nickel copper germanide Ni6CuGe in P-6m2, iron-for-nickel substitution (site 1 of 2), 1/18 substitution
functional: PBEsol
lattice constant a: 4.967 Å
lattice constant c: 4.045 Å
mean distance from the doped site to its 12 nearest neighbours: 2.487 Å
change in volume per atom: 0.483 %

CdCu2GeSTe3 in Cm
functional: HSE06
lattice constant a: 8.499 Å
lattice constant b: 8.571 Å
lattice constant c: 7.139 Å
density: 5.693 g/cm³
mean distance to the nearest neighbour: 2.452 Å
mean distance from S to its 4 nearest neighbours: 2.382 Å